Computed values

According to CHGNet 0.3.0 (machine-learned potential), ordered Zr0.5Ti0.5Si (space group Pmc21) (under uniaxial strain of +2% in the [100] direction) has a strain energy E_s of 1.369 meV atom⁻¹ and a uniaxial tensile stress (negative in compression) of 1.281 GPa.
According to PBEsol, Pb3ZrTi2O9 (space group Pmm2) ((100) plane strained biaxially by +2%, remaining dimensions unchanged) has a strain energy E_s of 6.639 meV atom⁻¹ and a mean in-plane stress (negative in compression) of 4.176 GPa.
At the CHGNet 0.3.0 (machine-learned potential) level, HfZr2N3 (space group P-3m1) (under uniaxial strain of +0.75% in the [0001] direction) shows a strain energy E_s of 0.282 meV atom⁻¹ and a uniaxial tensile stress (negative in compression) of 0.919 GPa.
At the PBE level, tausonite (SrTiO3) (under uniaxial strain of +1.5% in the [111] direction) shows a strain energy E_s of 2.192 meV atom⁻¹ and a uniaxial tensile stress (negative in compression) of 3.982 GPa.
According to MACE-MPA-0+D3(BJ) (machine-learned potential), InAlO3 (space group R32) (biaxial ε_∥ = -2.4%, (10-10) plane) has a strain energy E_s of 12.48 meV atom⁻¹ and a mean in-plane stress (negative in compression) of -7.971 GPa.
At the PET-MAD-S 1.6 (machine-learned potential) level, NbW3Mo2 (space group Amm2) (under uniaxial strain of +2.25% in the [010] direction) shows a strain energy E_s of 6.205 meV atom⁻¹ and a uniaxial tensile stress (negative in compression) of 5.532 GPa.
According to PET-OMat-S (machine-learned potential), Hf2ZrSiO8 (space group I-4m2) (-0.75% biaxial strain in the (001) plane) has a strain energy E_s of 1.551 meV atom⁻¹ and a mean in-plane stress (negative in compression) of -2.683 GPa.
According to PBE, Co3O4 (space group Fd-3m) (under uniaxial strain of -1.5% in the [001] direction) (remark: doubtful) has a strain energy E_s of 0.302 meV atom⁻¹ and a uniaxial tensile stress (negative in compression) of -0.684 GPa.
At the PBEsol level, AgCuAl2 (space group P-6m2) (-1% biaxial strain in the (0001) plane) (remark: doubtful) shows a strain energy E_s of 2.059 meV atom⁻¹.
At the PBEsol level, Sc5In2N7 (space group I4/mmm) (biaxial ε_∥ = -0.75%, (001) plane) shows a strain energy E_s of 1.854 meV atom⁻¹ and a mean in-plane stress (negative in compression) of -3.248 GPa.
At the MACE-MPA-0 (machine-learned potential) level, Ge6Sn2Se7Te (space group Pm) (+1.5% biaxial strain in the (001) plane) shows a strain energy E_s of 1.600 meV atom⁻¹ and a mean in-plane stress (negative in compression) of 0.552 GPa.
At the RPBE level, CuGaW2O8 (space group P2) (+2.25% shear, axes [001] and [010]) shows a strain energy E_s of 1.093 meV atom⁻¹ and a shear stress of 1.390 GPa.
According to EAM (force field), FeCoPtNi (space group Pmmm) (under uniaxial strain of -1.6% in the [001] direction) has a strain energy E_s of 0.619 meV atom⁻¹ and a uniaxial tensile stress (negative in compression) of -0.981 GPa.
According to MACE-MPA-0 (machine-learned potential), TbAl4 (space group Imma) (biaxial ε_∥ = -3%, (001) plane) has a strain energy E_s of 16.53 meV atom⁻¹ and a mean in-plane stress (negative in compression) of -4.823 GPa.
At the PET-OMAD-S (machine-learned potential) level, Pb4SeSTe2 (space group P4/mmm) (+4.5% shear, axes [001] and [110]) shows a strain energy E_s of 1.842 meV atom⁻¹ and a shear stress of 0.435 GPa.
At the PET-MAD-S 1.6+D3(BJ) (machine-learned potential) level, Hf2TiS3Se3 (space group Cm) (-0.75% biaxial strain in the (001) plane) shows a strain energy E_s of 1.310 meV atom⁻¹ and a mean in-plane stress (negative in compression) of -1.200 GPa.